Simulation summary

Calculations on GeAsTe3 (P-31m) with r²SCAN+rVV10 yield a distance to the next valence band of 0.56 eV.

Calculations on Cd5PoS4 (I-4m2) with r²SCAN+rVV10 shifted to the HSE06 gap yield a theoretical onset above band gap of 0.22 eV, an onset of direct absorption at 10 per μm of 2.57 eV, a direct absorption at 589 nm of 5.1 per μm and an efficiency of an ideal solar cell 0.5 μm thick by direct absorption of 14.4 %.

Calculations on CsReF8 (P4/nmm) with r2SCAN meta-GGA yield a volume of 16 Å³/atom.

Calculations on K2NaAs (P63/mmc) with r²SCAN+rVV10 yield a distance to the next valence band of 0.00 eV.